Calculated properties

intermetallic Hf₆TiMnPd₄ (space group I4mm) by SOGGA (remark: not the ground state; doubtful: it includes the strain energy of another functional's geometry) => enthalpy of mixing ΔH_mix from the P4mm end members Hf₃TiPd₂ and Hf₃MnPd₂ 32.75 meV atom⁻¹